Within r²SCAN+rVV10, PbGe$_{2}$O$_{6}$ in P$\bar{3}$1m, trigonal is found to have a density of 7.73 g/cm³, an energy above competing phases of 5 meV/atom and a cohesive energy of 4.76 eV/atom.
MgGa$_{2}$SnN$_{4}$ in I$\bar{4}$2m, tetragonal was studied in hybrid DFT (HSE06), where its calculated least direct gap equals 2.40 eV and its calculated band gap with spin-orbit coupling equals 2.40 eV.
V$_{4}$NiB$_{4}$ in Immm, orthorhombic was studied in DFT (r2SCAN), where its volume equals 9.2 Å³ per atom.
Within hybrid DFT (HSE06), Al$_{2}$TiO$_{5}$ in Pnnm, orthorhombic is found to have a calculated band gap of 4.08 eV.